Simulation summary

optB88-vdW on rev-vdW-DF2 geometries predicts that an ordered monolayer of the phosphonic acid C8H19O3P (R-PO(OH)2 → RPO3H* + H*, R = octyl, H* on a surface anion) on bare rutile GeO2(110) (remark: not checked against measurements; sensitive to the slab's thickness; a small difference, which magnifies errors; at one density or more, a proton has passed between the heads, so the equation gives their average form) has a reaction energy per added molecule (on going from 2.80 to 3.74 per nm², negative if favourable) of -2.2 eV.